## MnPtTe (R3m), -1.5% uniaxial strain along [1-100]
SOGGA results
N(E) within ~0.4 eV of EF: 0.301 states/eV per atom
largest local magnetic moment (spin contribution): 4.089 Bohr magnetons

## La8P4SSe2 (C2/m)
HSE06 results
N(E) within ~0.4 eV of EF: 0.422 states/eV per atom

## Ni6Ti7 (R-3m), +0.75% biaxial strain in the (0001) plane
r2SCAN+rVV10 results
N(E) within ~0.4 eV of EF: 1.162 states/eV per atom
ΔE vs. the undeformed cell: 1.459 meV/atom
⟨σ∥⟩ (tension positive): 2.158 GPa

## GeInPu2 (P4/mmm)
HSE06 results
remark: not the ground state; doubtful: it relaxed to a cell whose proportions differ from the given one's by over 8%
N(E) within ~0.4 eV of EF: 0.561 states/eV per atom
largest local magnetic moment (spin contribution): 5.204 Bohr magnetons

## Co6IrNi5 (Cmmm)
HISS results
N(E) within ~0.4 eV of EF: 0.333 states/eV per atom
spin polarisation near the Fermi level: -38.55 %
largest local magnetic moment (spin contribution): 2.118 Bohr magnetons

## Au2H8Sn (P-1), +0.8% uniaxial strain along [100]
r2SCAN-L results
remark: doubtful: the average over energy may be far from the value at the Fermi level itself, and can even change the other way
N(E) within ~0.4 eV of EF: 0.036 states/eV per atom

## ordered Cd0.5Hg0.5Se (P4/mmm), at 1.5 GPa
r2SCAN results
N(E) within ~0.4 eV of EF: 0.368 states/eV per atom

## Fe2Mn (C2/m)
HSE03 results
N(E) within ~0.4 eV of EF: 0.446 states/eV per atom
largest local magnetic moment (spin contribution): 3.394 Bohr magnetons

## Re3Pt12Cu (P4/mmm)
PBEsol+SOC results
N(E) within ~0.4 eV of EF: 1.096 states/eV per atom

## NbPt2S8Zr (C2/m)
HSE06 results
N(E) within ~0.4 eV of EF: 0.186 states/eV per atom

## Ru3Pd3Al5Ga (Cmm2)
MS-PBEl results
N(E) within ~0.4 eV of EF: 0.225 states/eV per atom

## IrPdNi4Ge4Si2 (I4mm), +0.8% biaxial strain in the (100) plane
SOGGA results
N(E) within ~0.4 eV of EF: 0.487 states/eV per atom

## Mo4Si3W (I4/mcm)
r2SCAN results
N(E) within ~0.4 eV of EF: 0.617 states/eV per atom

## Co3Fe2Mn3 (Pmm2)
HSE06 results
N(E) within ~0.4 eV of EF: 0.364 states/eV per atom
spin polarisation near the Fermi level: -10.01 %
largest local magnetic moment (spin contribution): 3.551 Bohr magnetons

## HfMo2PtSe8 (P2/m), at 2 GPa
LDA results
N(E) within ~0.4 eV of EF: 0.628 states/eV per atom

## B4Fe3Mn (C2/m)
HISS results
N(E) within ~0.4 eV of EF: 0.220 states/eV per atom
spin polarisation near the Fermi level: -10.13 %
largest local magnetic moment (spin contribution): 3.176 Bohr magnetons

## ordered RhAl1.5In1.5 (Pmc2_1), at 4 GPa
PBEsol results
N(E) within ~0.4 eV of EF: 0.355 states/eV per atom

## C4Pb7Si (P3m1), at 8 GPa
MS-PBEl results
N(E) within ~0.4 eV of EF: 0.313 states/eV per atom

## In2S2ScSi (C2/c), at 2 GPa
PBEsol results
N(E) within ~0.4 eV of EF: 0.292 states/eV per atom

## Al6HfTiTl4 (I-42m)
r2SCAN+D3(BJ)-ATM results
N(E) within ~0.4 eV of EF: 0.418 states/eV per atom

## MoSiZr (Pnma), +2% biaxial strain in the (100) plane
LDA results
N(E) within ~0.4 eV of EF: 0.510 states/eV per atom

## S12Se4TaVW6 (Imm2)
r2SCAN+D3(BJ) results
N(E) within ~0.4 eV of EF: 0.072 states/eV per atom
spin polarisation near the Fermi level: -12.98 %
largest local magnetic moment (spin contribution): 1.381 Bohr magnetons

## Co4Ge4TiZr3 (Pm), +2.4% uniaxial strain along [100]
MS1 results
N(E) within ~0.4 eV of EF: 0.653 states/eV per atom

## CuInNi8Sn2 (P3m1)
vdW-DF-cx results
N(E) within ~0.4 eV of EF: 0.898 states/eV per atom